Within optB88-vdW//rev-vdW-DF2, MoO2I2 adsorbed on Mo(110) already carrying 3.6 C2H5 adsorbates per square nanometre (cell cross-section 1.12 nm^2) (remark: the same calculation in rev-vdW-DF2 missed its lab check on clean surfaces) is found to have an adsorption energy (negative if bound) of -5.26 eV.

Within DFT (r2SCAN), zinc substituting for titanium (Zn_Ti) in dititanium nitride (P42/mnm) is found to have a magnetic moment of Zn of 0 μB, a relaxation volume of 0.2 Å³ and a shortest Zn-N distance of 2.09 Å.

Within B3LYP-D4/C-PCM with no outer waters, aqueous [Hf(C4H4O5)(H2O)5]²⁺ (dodecahedral, singlet, ligand bound by 1 alcohol O and 2 carboxyl O, protonated at carboxyl O; ligand, in any protonation state: L-malate) is found to have a O-H bond length of the most positive H of 0.971 Å, a zero-point energy of 560.3 kJ/mol and a coordination number of Hf of 8.

Iridium substituting for silicon (Ir_Si) in rhodium monosilicide (Pnma) was studied in optB86b-vdW on r2SCAN geometries (remark: not checked against measurements; may not be converged with the cell's size), where its solution energy (against bulk Ir and bulk Si) equals 3.58 eV.

adsorbed C2H2 on the Al/Cu-terminated (001) facet of the η2 phase of CuAl (lattice parameters a > c > b) was studied in detailed balance with unit sticking on r2SCAN+rVV10//rev-vdW-DF2 (remark: the same calculation in rev-vdW-DF2 missed its lab check on binding energies), where its log10 of the desorption rate constant in s⁻¹ (200 °C) equals -4.9, its log10 of the desorption rate constant in s⁻¹ (300 °C) equals -1.1 and its log10 of the desorption rate constant in s⁻¹ (400 °C) equals 1.5.

gaseous TaF4(NiPr2) (name: (diisopropylamido)tetrafluorotantalum) was studied in ωB97M-V//ωB97X-D3(BJ), where its N 2p share of the orbital emptied by vertical ionization equals 60 %, its C 2p share of the orbital emptied by vertical ionization equals 18 %, its Ta 5d share of the orbital emptied by vertical ionization equals 10 %, its F 2p share of the orbital emptied by vertical ionization equals 6 % and its root-mean-square radius of the orbital emptied by vertical ionization equals 1.7 Å.

Within r2SCAN molecular dynamics, the recoil ejection of HfF from the surface of F-modified a-HfO2 (O → 2 F, 0.8 per nm²), initially bare (single trajectory, E_recoil = 20.49 eV, HfF with its bridging ligands kicked collectively along the outward normal, 5 Hf–O + 1 F–Hf bonds to the surface, Hf depth 1.08 Å below the top atom, cell area 1.19 nm², 0 K, leaving fragment = kicked atoms + ligands still attached − any lost) (remark: a learned potential made the glass) is found to have a force pulling the departing fragment back (at 108.02 fs) of 3.31 eV/Å, a force pulling the departing fragment back (at 136.25 fs) of -0.13 eV/Å, a force pulling the departing fragment back (at 163.72 fs) of 0.65 eV/Å, a force pulling the departing fragment back (at 194.13 fs) of 4.55 eV/Å and a force pulling the departing fragment back (at 233.54 fs) of 2.29 eV/Å.

Within r2SCAN+rVV10, one F atom + pristine 1L-WSe2 (1H phase, no substrate) (remark: the atom probably desorbs more easily than it passes) is found to have a zero-point correction to the barrier to pass through the sheet from where it lands of 0.01 eV.

the decomposition of surface-bound PtCl2(CO)2 to surface-bound PtCl(CO)2 and Cl on Si-terminated PtSi(011) (b < a < c) bearing an Pt precoverage of 17.7 per nm² (cell cross-section 1.58 nm^2) was studied in harmonic transition-state theory on RPBE//rev-vdW-DF2 (remark: the surface itself rearranges; an adsorbed state may be short-lived; may be too fast, as any rise to the separated fragments isn't counted), where its log10 of the forward rate constant in s⁻¹ (200 °C) equals 10.6, its log10 of the forward rate constant in s⁻¹ (300 °C) equals 10.9 and its log10 of the forward rate constant in s⁻¹ (400 °C) equals 11.2.

the gas-phase ligand exchange MoF5 + Al(N(CH3)2)3 → Mo(N(CH3)2)F4 + Al(N(CH3)2)2F was studied in ωB97X-D3(BJ), where its Mo-F distance (reacting bond in the first reactant) equals 1.81 Å, its Mo-F Mayer bond order (reacting bond in the first reactant) equals 0.96, its Hirshfeld charge on the Mo in the first reactant equals 1.08 e, its Al-N distance (reacting bond in the second reactant) equals 1.78 Å, its Al-N Mayer bond order (reacting bond in the second reactant) equals 1.11 and its Hirshfeld charge on the Al in the second reactant equals 0.58 e.

Within DFT (r2SCAN), a molybdenum–vacancy defect pair (Mo_In–V_In) in cubic diindium trioxide (on In bonded to 6 O at 2.19 Å on average and In bonded to 6 O at 2.19 Å on average, magnetization 0 μB per cell at charge +2 and 1 μB per cell at charge +1, not the lowest-energy form at charge +1) (remark: one charge is never the lowest (negative U); this method missed its lab check) is found to have a transition level above valence band (+2/+1) of 1.51 eV and a transition level below conduction band (+2/+1) of 0.16 eV.

Within optB88-vdW//rev-vdW-DF2, MoOCl4 adsorbed on a silicon-terminated Mo3Si(110) slab precovered with 14.8 hydrogen atoms per nm² (cell cross-section 1.35 nm^2) (remark: the same calculation in rev-vdW-DF2 missed its lab check on clean surfaces; the layer rearranges into a higher form than its reference, and a lower one may exist; it may split as it lands) is found to have an adsorption energy (negative if bound) of -2.87 eV and a change in adsorption energy from the clean surface (positive if weaker) of 0.62 eV.